DFT results

W on C's site in 3C-SiC (F-43m) (in the growth that favours it most) was studied in r2SCAN with HSE06 band edges (remark: further charges may be stable), where its formation energy with Fermi level in mid gap equals 8.11 eV.
Silicon incorporated on the boron sublattice in monoclinic BF13Sn5 (P2_1/c, #14) (at the allowed chemical potentials that minimize its formation energy) was studied in r2SCAN+rVV10 with HSE06 band edges (remark: further charges may be stable), where its formation energy with Fermi level in mid gap equals 1.10 eV.
N on O's site in Ba2Zr7O16 (R-3) (site 18f at 0.01 0.29 0.14, in the growth that favours it most) was studied in r2SCAN with HSE06 band edges (remark: further charges may be stable), where its formation energy with Fermi level in mid gap equals 1.26 eV.
Within r2SCAN with HSE06 band edges, potassium incorporated on the barium sublattice in monoclinic Ba2LaO6Ta (C2/m, #12) (at the allowed chemical potentials that minimize its formation energy) is found to have a formation energy with Fermi level in mid gap of -0.43 eV.
Selenium incorporated on the phosphorus sublattice in orthorhombic Ba2In5P5 (Pnma, #62) (Wyckoff position 4c at (0.38, 0.25, 0.51), growth conditions giving the defect its lowest formation energy) was studied in r2SCAN+rVV10 with HSE06 band edges, where its formation energy with Fermi level in mid gap equals 1.06 eV.
Within r2SCAN+rVV10 with HSE06 band edges, interstitial As in alpha-As2Te3 (C2/m) (in the growth that favours it most) (remark: further charges may be stable; From another starting structure this defect rearranged the whole cell, so a lower form exists, its energies are upper limits, and its levels may be wrong) is found to have a formation energy with Fermi level in mid gap of 1.65 eV.
Within r2SCAN+rVV10 with HSE06 band edges, Ga on Ge's site in GeSiS3 (P21/c) (in the growth that favours it most) is found to have a formation energy with Fermi level in mid gap of 1.22 eV.
Antisite selenium on the sulfur sublattice in orthorhombic ordered BaSe0.25S0.75 (Cmmm, #65) (at (0.25, 0.25, 0), Wyckoff 4e, for the growth condition that minimizes the defect's E_f) was studied in r2SCAN+rVV10 with HSE06 band edges, where its formation energy with Fermi level in mid gap equals 0.19 eV.
Within r2SCAN with HSE06 band edges, N on O's site in MgZn7O8 (Cm) (site 2a at 0.28 0 0.67, in the growth that favours it most) is found to have a formation energy with Fermi level in mid gap of 2.39 eV.
V on La's site in rock-salt LaP (Fm-3m) (in the growth that favours it most) was studied in r2SCAN+rVV10 with HSE06 band edges (remark: further charges may be stable), where its formation energy with Fermi level in mid gap equals 2.62 eV.
Chlorine incorporated on the fluorine sublattice in trigonal Cs2F6Hf (P-3m1, #164) (at the allowed chemical potentials that minimize its formation energy) was studied in r2SCAN with HSE06 band edges (remark: further charges may be stable), where its formation energy with Fermi level in mid gap equals 0.55 eV.
Interstitial H in GaAl3P4 (P-43m) (in the growth that favours it most) was studied in r2SCAN with HSE06 band edges, where its formation energy with Fermi level in mid gap equals 2.06 eV.
An arsenic-site vacancy in chalcopyrite As2CdGe (at the allowed chemical potentials that minimize its formation energy) was studied in r2SCAN+rVV10 with HSE06 band edges (remark: further charges may be stable), where its formation energy with Fermi level in mid gap equals 1.65 eV.
A scandium-site vacancy in rocksalt NSc (at the allowed chemical potentials that minimize its formation energy) was studied in r2SCAN with HSE06 band edges (remark: further charges may be stable), where its formation energy with Fermi level in mid gap equals 5.78 eV.
Within r2SCAN with HSE06 band edges, fluorine incorporated on the oxygen sublattice in tetragonal GeO5Sr3 (P4/ncc, #130) (Wyckoff position 4c at (0.25, 0.25, 0.29), growth conditions giving the defect its lowest formation energy) is found to have a formation energy with Fermi level in mid gap of -0.58 eV.
Magnesium incorporated on the calcium sublattice in anhydrite (CaO4S) (Cmcm, #63) (at the allowed chemical potentials that minimize its formation energy) was studied in r2SCAN with HSE06 band edges, where its formation energy with Fermi level in mid gap equals 0.73 eV.